molybdenum(V) oxide (Mo2O5) in C2/m, no. 12
functional: r2SCAN+U
bulk modulus: 101 GPa

Sr11CaGdBi11Cu12S36 in Pm, no. 6
functional: r²SCAN
bulk modulus: 53 GPa

LiBaSb in P63/mmc
functional: r2SCAN+rVV10
bulk modulus: 33 GPa

PaPt3 in P63/mmc, no. 194
functional: r²SCAN
bulk modulus: 219 GPa

BiIn3O6 in Ia-3, no. 206
functional: r²SCAN
bulk modulus: 158 GPa

Ir2ZnAl in Fm-3m
functional: r²SCAN
bulk modulus: 245 GPa

HoCu4Al in Cmmm, no. 65
functional: r²SCAN
bulk modulus: 121 GPa

AuGaTe2 in P-4m2, no. 115
functional: r2SCAN+rVV10
bulk modulus: 54 GPa

B2AsP in R3m, no. 160
functional: r2SCAN+rVV10
bulk modulus: 157 GPa

CoTa3S6 in P6322
functional: r²SCAN
bulk modulus: 91 GPa

Sr7PbS8 in P4/mmm
functional: r2SCAN+rVV10
bulk modulus: 55 GPa

marcasite-type ruthenium diantimonide in Pnnm, no. 58
functional: r²SCAN
bulk modulus: 126 GPa

NaTa7Nb2C9 in P4/mmm
functional: r²SCAN
bulk modulus: 207 GPa

Zr36Cd15In3N19 in P3m1, no. 156
functional: r²SCAN
bulk modulus: 130 GPa

GaAlIr2Te8 in Cm, no. 8
functional: r2SCAN+D4
bulk modulus: 39 GPa

CuAuTlP2 in Cmcm, no. 63
functional: r²SCAN
bulk modulus: 80 GPa